Q: What does DFT (r2SCAN) give for InCu₂Ag [#216] (under 6 GPa pressure)?
A: The volume per atom is 14.8 Å3/atom.

Task: estimate the SevenNet-0 (machine-learned potential) result for Hg₆Se₅Te [#156].
Answer: volume per atom 31.9 Å3/atom